La$_2$Y$_3$LuO$_9$ in #156, neutral interstitial H atom, cell size N$_{atoms}$ = 45
functional: DFT (r2SCAN)
largest shift of a host atom: 0.524 Å

LiSrZnF$_6$ in #149, neutral missing F atom, cell size N$_{atoms}$ = 27
functional: DFT (r2SCAN)
largest shift of a host atom: 0.471 Å

CaZn in #63, neutral interstitial C atom, cell size N$_{atoms}$ = 24
functional: DFT (r2SCAN)
largest shift of a host atom: 0.388 Å

Cs$_2$PtP$_2$ in #63, neutral interstitial He atom, cell size N$_{atoms}$ = 30
functional: DFT (r2SCAN)
largest shift of a host atom: 0.561 Å

Cs$_2$MnF$_2$Cl$_4$ in #139, neutral interstitial H atom, cell size N$_{atoms}$ = 36
functional: DFT (r2SCAN)
largest shift of a host atom: 0.025 Å

In$_6$GaAs$_7$ in #119, neutral interstitial Li atom, cell size N$_{atoms}$ = 28
functional: DFT (r2SCAN)
largest shift of a host atom: 0.091 Å

SrHOI in #186, neutral I self-interstitial, cell size N$_{atoms}$ = 32
functional: hybrid DFT (HSE06)
largest shift of a host atom: 2.188 Å

TiNb$_2$Ru$_4$Al in #166, neutral interstitial C atom, cell size N$_{atoms}$ = 32
functional: DFT (r2SCAN)
largest shift of a host atom: 0.383 Å